According to transition-state theory on r2SCAN+rVV10 with PBEsol's prefactor, an individual Ru atom on the (211) surface of W (remark: this method missed its lab check on barriers; the program warned about an electronic state; the slab's magnetism may be an artefact) has a surface-diffusion hop rate per path, second-lowest-barrier direction, 25 °C of 3.9e-19 s⁻¹, a surface-diffusion hop rate per path, second-lowest-barrier direction, 100 °C of 5.6e-13 s⁻¹, a surface-diffusion hop rate per path, second-lowest-barrier direction, 250 °C of 5.7e-06 s⁻¹ and a surface-diffusion hop rate per path, second-lowest-barrier direction, 400 °C of 0.044 s⁻¹. According to transition-state theory on r2SCAN+rVV10, a single O adatom on clean GaN(10-10) (remark: this method missed its lab check on barriers; the search for paths was incomplete) has a surface-diffusion hop rate per path, second-lowest-barrier direction, 25 °C of 1.1e-08 s⁻¹, a surface-diffusion hop rate per path, second-lowest-barrier direction, 100 °C of 0.00020 s⁻¹, a surface-diffusion hop rate per path, second-lowest-barrier direction, 250 °C of 15 s⁻¹ and a surface-diffusion hop rate per path, second-lowest-barrier direction, 400 °C of 7400 s⁻¹. According to transition-state theory on HSE06//r2SCAN+rVV10 with r2SCAN+rVV10's prefactor, a single Ir adatom on clean AlN(10-10) (remark: the same calculation in r2SCAN+rVV10 missed its lab check on barriers; assumes that the spin changes freely along the path) has a surface-diffusion hop rate per path, second-lowest-barrier direction, 25 °C of 7.6e-15 s⁻¹, a surface-diffusion hop rate per path, second-lowest-barrier direction, 100 °C of 1.8e-09 s⁻¹, a surface-diffusion hop rate per path, second-lowest-barrier direction, 250 °C of 0.0024 s⁻¹ and a surface-diffusion hop rate per path, second-lowest-barrier direction, 400 °C of 5.9 s⁻¹. According to transition-state theory on RPBE with r2SCAN+rVV10's prefactor, a single Cu adatom on a 1-ML pseudomorphic Ru overlayer on Mo(110) (remark: not checked against measurements; the added element's arrangement is assumed; the prefactor is assumed, and may be tenfold off) has a surface-diffusion hop rate per path, second-lowest-barrier direction, 25 °C of 110000 s⁻¹, a surface-diffusion hop rate per path, second-lowest-barrier direction, 100 °C of 3.6e+06 s⁻¹, a surface-diffusion hop rate per path, second-lowest-barrier direction, 250 °C of 1.9e+08 s⁻¹ and a surface-diffusion hop rate per path, second-lowest-barrier direction, 400 °C of 1.8e+09 s⁻¹. At the transition-state theory on rev-vdW-DF2 with r2SCAN+rVV10's prefactor level, H/Si(100)-p(2×2) (single adatom, clean surface with buckled dimers) (remark: the same calculation in r2SCAN+rVV10 missed its lab check on barriers; the search for paths was incomplete; the prefactor is assumed, and may be tenfold off) shows a surface-diffusion hop rate per path, second-lowest-barrier direction, 25 °C of 1.9e-16 s⁻¹, a surface-diffusion hop rate per path, second-lowest-barrier direction, 100 °C of 1.2e-10 s⁻¹, a surface-diffusion hop rate per path, second-lowest-barrier direction, 250 °C of 0.00051 s⁻¹ and a surface-diffusion hop rate per path, second-lowest-barrier direction, 400 °C of 2.5 s⁻¹. According to transition-state theory on PBEsol with r2SCAN+rVV10's prefactor, an individual Ti atom on the (110) surface of Cu (remark: the same calculation in r2SCAN+rVV10 missed its lab check on barriers; the adatom is metastable, as it's lower once it enters or rearranges the surface) has a surface-diffusion hop rate per path, second-lowest-barrier direction, 25 °C of 5.2e-17 s⁻¹, a surface-diffusion hop rate per path, second-lowest-barrier direction, 100 °C of 3.5e-11 s⁻¹, a surface-diffusion hop rate per path, second-lowest-barrier direction, 250 °C of 0.00015 s⁻¹ and a surface-diffusion hop rate per path, second-lowest-barrier direction, 400 °C of 0.72 s⁻¹. At the transition-state theory on r2SCAN+rVV10 with PBEsol's prefactor level, a single Pt adatom on the Pt(110) surface (remark: this method missed its lab check on barriers; the slab's magnetism may be an artefact) shows a surface-diffusion hop rate per path, second-lowest-barrier direction, 25 °C of 5.7e-17 s⁻¹, a surface-diffusion hop rate per path, second-lowest-barrier direction, 100 °C of 3.2e-11 s⁻¹, a surface-diffusion hop rate per path, second-lowest-barrier direction, 250 °C of 0.00011 s⁻¹ and a surface-diffusion hop rate per path, second-lowest-barrier direction, 400 °C of 0.49 s⁻¹.